Computed values

At the r2SCAN level, the copper beryllium gallium selenide CuBeGaSe₃ in C222₁ shows an E_form of -0.67 eV per atom.
According to r2SCAN, P4 S3 Y8 in C2/m has an E_form of -1.96 eV per atom.
At the r2SCAN level, spinel CuInSnS₄ in Imma shows an E_form of -0.59 eV per atom.
At the r2SCAN level, YCu2 in I4/mmm shows an E_form of -0.14 eV per atom.
According to HSE06, the lanthanum gold oxide LaAuO₃ in C2/m has an E_form of -1.88 eV per atom.
At the r2SCAN+rVV10 level, Sb2 Sc5 Si2 in Cmce shows an E_form of -1.00 eV per atom.
At the r2SCAN level, intermetallic ZrCd in P4/nmm shows an E_form of -0.14 eV per atom.
At the r2SCAN level, O6 Sc2 Te1 in P2₁2₁2₁ shows an E_form of -2.69 eV per atom.
At the r2SCAN level, PuNi3-type ThFe3 in R-3m shows an E_form of 0.06 eV per atom.
At the r2SCAN+rVV10 level, the palladium tin selenide PdSnSe₂ in R3̄m shows an E_form of -0.34 eV per atom.
At the HSE06 level, the cesium lanthanum zinc telluride CsLaZnTe₃ in Cmcm shows an E_form of -1.35 eV per atom.
According to r2SCAN+rVV10, the scandium indium telluride ScInTe₃ in R3c has an E_form of -0.85 eV per atom.
At the r2SCAN level, the zinc beryllium telluride ZnBeTe₂ in I4̄2d shows an E_form of -0.51 eV per atom.
At the r2SCAN level, S1 Si1 Te1 in Pbcm shows an E_form of -0.40 eV per atom.
According to PBEsol, the praseodymium ruthenium germanide Pr₃RuGe₂ in Pnma has an E_form of -0.65 eV per atom.
According to r2SCAN, intermetallic LiCa₃Ni in Pnma has an E_form of 0.01 eV per atom.
According to r2SCAN, the copper titanium oxide Cu₂TiO₃ in Cmc2₁ has an E_form of -1.77 eV per atom.
According to r2SCAN, Mn1 O4 Sb1 in P2₁/c has an E_form of -1.77 eV per atom.
According to r2SCAN, the rubidium indium oxide RbIn₃O₅ in Pnma has an E_form of -1.80 eV per atom.
According to r2SCAN, the strontium calcium cadmium oxide SrCa₂CdO₄ in R3̄m has an E_form of -2.65 eV per atom.
At the r2SCAN level, intermetallic ErV₄Al₈ in I4/mmm shows an E_form of -0.36 eV per atom.
According to r2SCAN+rVV10, the strontium niobium oxide Sr₃Nb₆O₁₁ in P3̄m1 has an E_form of -2.70 eV per atom.
At the r2SCAN+rVV10 level, intermetallic MgPdAl in Pnma shows an E_form of -0.62 eV per atom.
At the r2SCAN+U+rVV10 level, Br1 Cl1 Fe1 in Cmc2₁ shows an E_form of -1.02 eV per atom.